Al-on-In substitutional defect near the amorphous HfO2/amorphous In2O3 heterointerface, at a depth of 3.0 Å in amorphous In2O3 from interface 1 by HSE06 (remark: one site in one model; shallow levels aren't counted) -> stable charge state at the VBM of amorphous In2O3 2 e, stable charge q with the Fermi energy at the amorphous In2O3 conduction-band edge 0.00 e